Simulation summary

NbRu in contact with amorphous ZrO2 / DFT (r2SCAN) (remark: a learned potential made the glass; this method failed a lab check: effective work function on HfO₂) / effective work function (EWF) 4.03 eV